Simulation summary

With r²SCAN, we obtain for CaSnO3 (space group Cmcm) (-2% uniaxial strain along [100]) an a of 3.062 angstrom, a lattice parameter b of 10.40 angstrom, a unit-cell edge length c of 7.545 angstrom, a density ρ of 5.715 g cm⁻³, an average nearest-neighbour interatomic distance of 2.119 angstrom and a minimum first-shell distance around Sn of 2.053 angstrom. Experiment gives unstrained CaSnO3 (perovskite type, Pnma) a density of 5.572 g/cm³ (X-ray cell volume). With GGA-PBEsol, we obtain for RbZnSb (space group P-6m2, #187) a bulk modulus of 27 GPa. With PBEsol+U, we obtain for CdZn4O2Te3 (space group R3m, #160) a mean density of states in a window of roughly ±0.2 eV centred on E_F of 0.118 states/eV per atom. Calculations on YNb2Al4 (space group I4/mmm, #139) with r²SCAN yield an a of 6.888 angstrom, a unit-cell edge length c of 5.468 angstrom, a density ρ of 4.898 g cm⁻³ and an average nearest-neighbour interatomic distance of 2.735 angstrom.